First-principles data

AgAl$_3$As$_2$Te$_2$ (space group P$\bar{4}$m2) | r²SCAN+rVV10 | net magnetic moment μ: 0.00 μB/atom
Tm2Mo2O7 (space group Cmc21) | r²SCAN+U (remark: 4f moments left out) | net magnetic moment μ: 0.00 μB/atom
Tm$_2$NiGe$_6$ (space group Cmce) | r2SCAN meta-GGA (remark: 4f moments left out) | net magnetic moment μ: 0.00 μB/atom
PdVB5P6O26 (space group P2) | r2SCAN meta-GGA | net magnetic moment μ: 0.00 μB/atom
Cs$_4$Mg$_7$Ge$_6$Sb$_{10}$ (space group R3c) | r²SCAN+rVV10 | net magnetic moment μ: 0.00 μB/atom
LiNiGe (space group P4/nmm) | DFT (PBEsol) | net magnetic moment μ: 0.00 μB/atom
LaAgO2 (space group R-3m) | r²SCANh | net magnetic moment μ: 0.00 μB/atom
Ca$_3$S$_2$F$_4$ (space group Pmc2$_1$) | r2SCAN meta-GGA | net magnetic moment μ: 0.00 μB/atom